DFT results

1. neutral Ru atom interacting with a neutral Lu atom in vacuum, lowest-energy electronic state found: scalar-relativistic r2SCAN energy of the next electron configuration found above the lowest (0.8 Å apart) 0.76 eV, energy of the next electron configuration found above the lowest (0.9 Å apart) 0.99 eV, energy of the next electron configuration found above the lowest (1.8 Å apart) 0.37 eV, energy of the next electron configuration found above the lowest (2 Å apart) 0.83 eV
2. amorphous In-Ga-Zn oxide (In:Ga:Zn = 4:1:1), O atom (neighbours Ga at 1.86 Å (which has 4 O), Zn at 2.03 Å (4 O), Zn at 2.07 Å (4 O), In at 2.30 Å (4 O); 2.62 Å from the defect) at an O vacancy (charge 0; the missing O was bonded to 1 In, 1 Ga and 2 Zn; nearest metals Ga at 1.6 Å, In at 1.7 Å, Zn at 2.4 Å, Zn at 2.5 Å and Zn at 3.5 Å): HSE06 ΔSCF on r2SCAN geometries (remark: not checked against measurements; a learned potential made the glass) core-level O 1s binding-energy shift (relative to its element's mean in the defect-free film) 0.39 eV
3. SiO2 on Si(001) (model 3), Si dangling bond (backed by three Si, a centre of the Pb family) near the interface, 0.9 Å into the Si from interface 1, Fermi level at the VBM of Si, against H2 molecules: r²SCAN (remark: one site in one model; not checked against measurements) formation energy from the H-passivated site (charge +1) 1.26 eV, formation energy from the H-passivated site (charge 0) 1.11 eV, formation energy from the H-passivated site (charge -1) 1.70 eV
4. reduced-density amorphous InGaZnO4 (ρ = 4.75 g cm⁻³), In atom (bonded to 5 O; to 6 O without the defect; 3.20 Å from the defect) at an O vacancy holding two H (charge 0; as two H on metals; the missing O was bonded to 2 In and 1 Zn; nearest metals In at 2.1 Å, In at 2.5 Å, Zn at 2.5 Å, Zn at 2.6 Å and Zn at 3.7 Å): LAK on r2SCAN geometries (remark: such values missed their lab check, which had only other elements; a learned potential made the glass) quadrupole coupling C_Q of ¹¹⁵In 107 MHz
5. gas-phase ion-pair formation e⁻ + GeH2Me2 → GeH2Me⁺ + CH3⁻ + e⁻: ωB97M-V//ωB97X-D3(BJ) (remark: not checked against measurements) thermochemical threshold energy at 0 K 10.54 eV
6. PtIn2 [Fm-3m], grain-boundary-free, perfectly rough surfaces (p = 0), orientationally averaged: r2SCAN + spin-orbit coupling + a Boltzmann size-effect model (remark: not checked against measurements; its bulk resistivity comes from a calculation that missed its lab check) square-wire resistivity at 295 K (5 nm wide) 25.3 μΩ cm, square-wire resistivity at 295 K (10 nm wide) 15.7 μΩ cm, square-wire resistivity at 295 K (20 nm wide) 10.9 μΩ cm, square-wire resistivity at 295 K (50 nm wide) 7.98 μΩ cm
7. bond-breaking step that turns adsorbed CH2CHNH into adsorbed CH2CHN plus hydrogen adatom on Al/Ni-terminated NiAl(110): rev-vdW-DF2 (remark: not checked against measurements) reaction energy (each species adsorbed separately) -0.10 eV
8. amorphous Al2O3 with 7.2 OH/nm², reaction Ru(tmm)(CO)3 → Ru(tmm)(CO)2* + CO (Ru(tmm)(CO)3 = tricarbonyl(trimethylenemethane)ruthenium) at a full inhibitor layer of (dimethylamino)trimethylsilane (bound by SiMe3(NMe2) + H* → SiC3H9* + C2H7N; 2.7 per nm²), 1.11 nm² periodic slab model: HSE06-D3(BJ)//r2SCAN+rVV10 (remark: not checked against measurements; one patch of a glass that a learned potential made; the slab has a lower form) reaction energy (from the separated reactants to the separated products) 2.07 eV
9. the reaction cyclo[C(CH2CH3)(SiI2)CHCHCHCH]* → (EtCp)* + SiI2* on Ni/Si-terminated NiSi(111): rev-vdW-DF2 C-Si distance in the transition state (breaking bond) 2.24 Å, magnitude of the transition state's imaginary frequency (rigid slab) 124 cm-1, net Bader charge on the adsorbate in the transition state -1.42 e, zero-point correction to the forward barrier -0.03 eV
10. FeSi-type ruthenium monosilicide [P2_13], aluminum at an interstitial site (Al(i)): HSE (remark: an unsure finite-size correction; a lower state may be missing; a less sure level; this method missed its lab check on levels) zero phonon line (electron capture at charge +3) 0.44 eV, relaxation energy (electron capture at charge +3) 0.07 eV, mean phonon energy (electron capture at charge +3) 31 meV, lower bound on the Huang Rhys factor (electron capture at charge +3) 2.2, classical barrier to nonradiative capture (electron capture at charge +3) 0.51 eV, emission peak if radiative (electron capture at charge +3) 0.37 eV
11. the gas-phase dissociative ionization e⁻ + CFI → CI⁺ + F + 2 e⁻: r2SCAN-D4//ωB97X-D3(BJ) thermochemical threshold energy at 0 K 13.68 eV
12. 16-formula-unit anatase TiO2 cell containing 1 Be_Ti and 1 oxygen vacancy (V_O), relaxed to zero stress, lowest-energy configuration sampled, SG P1, axes as in ideal anatase, a ≤ b: LDA (remark: not checked against measurements; includes local shifts around the defects) mean polar displacement of Ti along a 0.006 Å, mean polar displacement of Ti along b 0.038 Å, mean polar displacement of Ti along c 0.029 Å
13. amorphous Si3N4, surface groups: 4.3 NH2/nm² + 4.3 NH/nm², reaction tBuCOOH → O2CtBu* + H* (by O-H scission, opening one of the surface's Si-N bonds; tBuCOOH = pivalic acid), 1.16 nm² periodic slab model: r2SCAN+rVV10 (remark: its edge-sharing tetrahedra may be unusually reactive; one patch of a glass that a learned potential made; the slab has a lower form) length of the new H-N bond in the product 1.01 Å, length of the new O-Si bond in the product 1.72 Å
14. N_O in amorphous In-Ga-Zn-O (In:Ga:Zn = 2:3:1), at an O site originally bonded to Ga at 1.86 Å, In at 2.05 Å, Ga at 2.23 Å, Fermi level at the conduction band minimum, against ½N2 and ½O2: HSE (remark: a learned potential made the glass; not checked against measurements, and a related check on crystals missed; a single hole may be bound too weakly; one site in one model; may include the glass's own relaxation) formation energy (charge 0) 4.50 eV
15. Ru50Ti50 (amorphous), non-spin-polarized DFT, bonding tolerance of 0.45 Å on the covalent radii sum: r²SCAN (remark: a learned potential made the glass) mean Ru-Ru distance 2.91 Å, mean Ru-Ti distance 2.73 Å, mean Ti-Ti distance 3.10 Å
16. dehydrated amorphous SiO2 with 1.4 free OH groups per nm² and strained, exposed Si atoms, reaction SiHCl3 → SiHCl2* + Cl* (opening one of the surface's Si-O bonds), 1.45 nm² periodic slab model: ωB97M-V//r2SCAN+rVV10 (remark: r2SCAN+rVV10 missed its lab check on barriers; one patch of a glass that a learned potential made; the slab has a lower form) activation barrier (from the adsorbed state) 0.39 eV, transition-state energy (relative to the separated reactants) -0.24 eV